compound  space group  theory  average QTAIM atomic volume of Ti [Å³]  average QTAIM atomic volume of Cu [Å³]  average QTAIM atomic volume of Sn [Å³]
Ti₂CuSn  P4/mmm, tetragonal  r2SCAN  12.4  17.6  24.2